Computed values

r2SCAN predicts that the (310) surface of RuAl [Pm-3m] (16.0 Å slab, relaxed in the 1×1 cell, cut between atomic planes 0.94 Å apart, with Ru and Al outermost on both sides, for the Al atom 0.84 Å below the outermost atom) (remark: r2SCAN probably overstates the clean faces' magnetism) has an outward displacement from the ideal bulk position of -0.05 Å, an in-plane shift Δr∥ from the bulk lattice site of 0.05 Å, a partial charge from Bader analysis of 1.76 e, a minimum Al-Ru distance of 2.538 Å and an atomic moment μat of 0.03 μ_B. transition-state theory with Eckart tunneling on CCSD(T)//ωB97X-D3(BJ) predicts that the gas-phase abstraction Zn(C2H5)2 + CH3 → Zn(CH3CH)(C2H5) + CH4 (remark: this method's rates of abstraction were about tenfold off measurements; its basis overbinds saddles with such heavy atoms, so the barrier is probably too low) has a log₁₀[k∞(100 °C)/(cm³ molec⁻¹ s⁻¹)] of -18.2, a log₁₀[k∞(200 °C)/(cm³ molec⁻¹ s⁻¹)] of -17.1, a log₁₀[k∞(300 °C)/(cm³ molec⁻¹ s⁻¹)] of -16.4 and a log₁₀[k∞(400 °C)/(cm³ molec⁻¹ s⁻¹)] of -15.8. r2SCAN-D4//ωB97X-D3(BJ) predicts that gaseous HfCl(OH) (name: chloro(hydroxo)hafnium) (remark: not checked against measurements) has a vertical electron detachment energy of the anion of 0.89 eV. PW6B95-D3(BJ)//ωB97X-D3(BJ) gives an intermediate complex in the ligand exchange YCl₃ + AlH₃ → YHCl₂ + AlH₂Cl in the gas phase (S = 0, new bonds formed and old bonds not yet broken) (remark: not checked against measurements) a ΔH(298 K) relative to separated reactants of -150.7 kJ mol⁻¹. r2SCAN + a Boltzmann size-effect model gives epsilon-CoSi (single-crystalline, (001) top surface, I ∥ [100], specularity parameter p = 0 at all surfaces) (remark: not checked against measurements; its bulk resistivity comes from a calculation that missed its lab check; leaves out conduction by topological surface states) a film resistivity ρ at t = 5 nm, T = 295 K of 227 uOhm cm, a film resistivity ρ at t = 10 nm, T = 295 K of 162 uOhm cm and a film resistivity ρ at t = 20 nm, T = 295 K of 121 uOhm cm. PBEsol (partly with r2SCAN force constants) + T-matrix and Boltzmann transport gives N on O's site in rutile SnO2 [P42/mnm] (neutral, 1 unpaired electron, 1e20 defects/cm³) (remark: the same calculation in r2SCAN missed its lab check; leaves out scattering by the defect's spin or reorientation) an average inverse phonon lifetime due to defects at 1.5 THz of 0.24 ns⁻¹, an average inverse phonon lifetime due to defects at 2 THz of 1.1 ns⁻¹, an average inverse phonon lifetime due to defects at 3 THz of 8.0 ns⁻¹, an average inverse phonon lifetime due to defects at 4 THz of 7.1 ns⁻¹, an average inverse phonon lifetime due to defects at 6 THz of 11 ns⁻¹ and an average inverse phonon lifetime due to defects at 8 THz of 29 ns⁻¹. r2SCAN predicts that an O atom (of a hydroxyl; neighbours Zn at 1.97 Å (which has 4 O), Zn at 2.05 Å (4 O), Zn at 2.06 Å (4 O); H at 0.980 Å; 0.98 Å from the defect) at interstitial H (charge -1; as a hydroxyl; nearest metals Zn at 2.5 Å, Zn at 2.6 Å, Zn at 2.7 Å, Zn at 3.0 Å and Zn at 3.0 Å) in amorphous Ga-Zn oxide (Ga:Zn = 1:5) (remark: such values missed their lab check; a learned potential made the glass; it may ionize in a larger cell; metals trap two of the electrons, and in HSE06 such forms are almost never as stable as charge +1) has a C_Q (e²qQ/h) of ¹⁷O of -5.58 MHz and an EFG asymmetry parameter η of 0.28. HSE06 predicts that diffusion of the Si_Y-v_Y complex in cubic Y₂O₃ [Ia-3] (path: the lowest for long-range travel, charge -2) (remark: a rival form or path lies close; not checked against measurements) has an activation volume for migration (positive when the barrier increases with pressure) of -6.3 Å^3, a strain derivative of the migration barrier for biaxial strain in the (001) plane (tensile positive), minimum over orientations of -24 meV/%, a strain derivative of the migration barrier for biaxial strain in the (001) plane (tensile positive), maximum over orientations of 188 meV/%, a minimum strain derivative of the migration barrier over orientations, uniaxial stress along [110] (tensile strain positive) of -43 meV/% and a max. dE_m/dε over orientations (uniaxial stress ∥ [110], tensile ε > 0) of 190 meV/%. r2SCAN with a full core hole gives an O atom (neighbours Ga at 1.87 Å (which has 4 O), Zn at 1.90 Å (4 O), In at 2.10 Å (5 O)) in amorphous InGaZnO₄ (defect-free quenched configuration #2, spectral broadening 1 eV, measured ZnO peak used as the energy calibration standard) (remark: such values missed their lab check; a learned potential made the glass) a X-ray absorption onset E_onset at the O K edge (0.25 Mb criterion) of 531.92 eV, a centre of gravity of the oxygen K-edge X-ray absorption spectrum over 528–548 eV of 538.62 eV, an O K-edge XAS peak position (1st of 3 peaks) of 533.3 eV, a hν at the 2nd of 3 O K-edge absorption maxima of 534.8 eV and an O K-edge XAS peak energy E_peak (3rd of 3) of 538.0 eV. r2SCAN gives indium-doped wurtzite AlN (8.33% of cation sites) (zero stress, one Al₄₄In₄N₄₈ special quasirandom structure (SQS)) (remark: the same calculation in r2SCAN+rVV10 missed its lab check) a basal-plane high-frequency permittivity ε∞,11, 3 ∥ c of 4.37 and an ε∞ (E ∥ c) of 4.56. r2SCAN (VASP) gives interstitial Li at the (4,1) stacking fault on the (0001) plane of SiC [P6₃mc] (4H crystal, Zhdanov numbers ordered toward the Si face, Q = +1, vs. the same defect at its minimum-energy bulk position on the energetically favored side of the polar fault) (remark: not checked against measurements; uncertain by about 0.005 eV from the potential step across the fault) a defect site energy at a distance of 0.9 Å from the central plane of the fault in the cation-face direction (coordination: 4 Si, 6 C) of 1.516 eV, a site energy at 0.9 Å from the fault center toward the anion face, next to 4 C of 0.069 eV, a relative defect energy ΔE at a site neighbouring 4 C, 1.6 Å from the fault mid-plane on the cation-face side of 0.123 eV, a relative energy of the site coordinated by 4 Si and 6 C atoms, 1.6 Å from the fault centre towards the anion-terminated face of 1.469 eV, a site energy at 3.5 Å from the fault center toward the anion face, next to 4 C of 0.011 eV and a relative defect energy ΔE at a site neighbouring 3 C, 3.9 Å from the fault mid-plane on the cation-face side of 0.306 eV. RPBE//rev-vdW-DF2 gives the reaction Mo((CH3)3CN)(NH3)* → Mo((CH3)3CNH)(NH2)* on Mo/N-terminated β-Mo2N(001) (remark: this method puts whole depositions too far uphill; the program warned about an electronic state) a reaction energy relative to isolated adsorbed species, without coadsorbate interactions of -0.89 eV.